Relaxed structures from a DFT study of interstitial H in amorphous In-Ge oxide (In:Ge = 5:1)

They can include metastable forms and reference structures, such as a clean host or a free molecule. Learned potentials proposed many of the starting structures, and made any amorphous part.

A periodic cell (Ge10HIn50O95, charge -1), relaxed in HSE06:
156
Lattice="12.6994 0 0 0 12.6994 0 0 0 12.6994" pbc="T T T"
In 6.188 3.446 0.123
O 5.132 10.96 0.15
O 11.783 6.118 0.189
In 9.337 3.055 0.253
In 8.853 9.338 0.317
O 4.221 4.172 0.532
O 0.502 8.435 0.485
In 12.694 10.516 0.527
O 12.438 12.695 0.656
O 7.222 0.019 0.877
O 6.906 5.522 0.925
O 9.381 7.257 0.895
In 3.479 1.801 1.025
O 1.804 3.071 1.129
In 3.225 11.112 1.126
In 12.296 4.143 1.209
O 3.341 9.089 1.19
Ge 6.349 11.302 1.342
In 11.386 7.732 1.429
O 7.7 2.718 1.592
O 10.754 9.772 1.645
O 7.422 9.964 1.747
O 10.17 4.325 1.807
Ge 11.531 0.571 2.026
O 10.005 12.415 2.043
In 2.795 4.672 2.054
H 0.683 5.189 2.124
In 8.623 5.673 2.14
In 5.259 6.625 2.064
O 2.894 0.109 2.207
O 11.518 2.273 2.214
O 1.29 10.429 2.254
In 8.269 0.71 2.513
O 3.059 6.664 2.485
In 1.81 8.343 2.45
O 4.793 2.171 2.641
O 5.499 11.476 2.869
O 12.586 7.6 3.116
O 4.982 4.87 3.243
O 5.301 8.342 3.246
O 7.499 6.901 3.327
In 6.477 3.298 3.375
O 12.2 12.371 3.403
In 10.264 10.858 3.549
In 1.572 11.896 3.652
In 10.235 3.278 3.82
In 6.73 9.833 3.798
In 4.84 0.598 3.937
O 8.319 4.214 3.891
O 8.242 11.433 3.864
O 7.007 1.269 4.028
O 2.317 4.146 4.133
O 10.08 6.958 4.068
O 12.129 4.191 4.28
O 9.912 1.279 4.351
Ge 11.627 7.702 4.574
O 2.261 8.951 4.668
Ge 8.412 7.206 4.755
O 11.161 9.365 4.842
O 3.422 11.977 4.782
O 0.804 1.725 4.925
Ge 0.901 3.487 4.916
In 4.136 8.142 4.905
In 4.109 4.495 5.168
O 7.983 8.84 5.23
In 11.726 0.555 5.4
In 8.281 0.178 5.497
O 6.074 3.582 5.532
O 5.296 9.865 5.528
O 3.687 1.98 5.55
O 10.37 11.71 5.667
O 0.785 11.809 5.658
O 4.435 6.437 5.943
O 12.385 6.864 5.86
O 5.574 0.085 5.974
O 10.099 3.639 5.964
O 8.334 6.131 6.097
In 8.075 3.957 6.238
In 2.241 0.63 6.256
In 11.51 5.018 6.332
Ge 4.606 11.338 6.269
In 1.508 9.854 6.395
O 0.791 4.096 6.579
O 8.098 1.8 6.879
In 5.274 2.204 6.878
In 10.683 10.091 6.899
O 7.89 11.467 6.953
O 2.968 11.298 7.102
O 4.038 4.127 7.32
In 7.153 9.533 7.311
O 11.662 1.261 7.417
O 12.563 9.214 7.393
In 5.427 5.912 7.738
O 10.631 6.207 7.804
O 6.66 7.606 7.863
O 9.328 8.873 7.923
O 5.328 10.918 7.898
O 1.69 1.628 7.97
O 2.85 8.687 7.973
O 7.135 4.727 8.063
In 8.619 6.815 8.124
In 9.671 1.697 8.289
In 2.194 3.909 8.287
In 12.263 7.294 8.383
O 1.455 6.222 8.485
In 6.911 12.388 8.582
O 5.649 1.467 8.683
Ge 0.081 1.642 8.796
O 9.601 3.676 8.922
O 11.06 10.851 8.919
Ge 2.705 7.309 9.049
In 3.524 10.48 9.003
O 7.429 10.237 9.298
O 0.443 3.344 9.378
O 4.126 6.32 9.359
O 8.717 0.322 9.493
O 1.374 10.91 9.598
O 11.202 1.754 9.825
In 9.362 10.074 9.942
Ge 12.46 10.267 9.86
O 3.424 12.382 9.918
In 7.899 4.188 10.014
O 12.497 8.542 10.063
O 0.547 0.565 10.229
O 3.235 3.347 10.178
O 11.782 6.027 10.237
O 8.316 6.384 10.217
In 11.246 3.966 10.26
In 4.595 1.328 10.468
O 4.554 9.49 10.458
O 6.203 12.447 10.625
O 2.302 7.792 10.707
Ge 1.958 12.366 10.872
O 6.056 4.796 11.017
In 6.351 10.36 11.061
In 3.921 5.116 11.306
O 10.004 8.675 11.35
O 11.85 11.048 11.361
In 8.003 0.44 11.52
In 11.514 0.532 11.508
O 7.68 2.626 11.479
In 10.09 6.606 11.486
In 1.555 3.113 11.577
O 9.617 4.538 11.574
In 0.567 6.885 11.563
In 6.753 6.663 11.747
O 8.485 11.005 11.711
O 2.448 1.156 11.844
O 1.866 5.232 11.79
In 3.744 8.529 12.021
O 7.043 8.623 12.039
O 12.188 3.126 12.062
O 1.915 11.173 12.185
O 5.076 1.741 12.389
O 9.809 1.132 12.454
O 4.743 6.819 12.531
